Computed values

PBEsol run on ScRuZn2 (Fm-3m, No. 225) finished: cell volume per atom = 14.9 Å^3/atom
r²SCAN+D3(BJ) run on SnSb7 (R3m, No. 160) finished: cell volume per atom = 30.2 Å^3/atom
AM05 run on KLaTi2O6 (Amm2, No. 38) finished: cell volume per atom = 11.9 Å^3/atom
LDA run on hafnium ditelluride (P-3m1, No. 164) finished: cell volume per atom = 27.7 Å^3/atom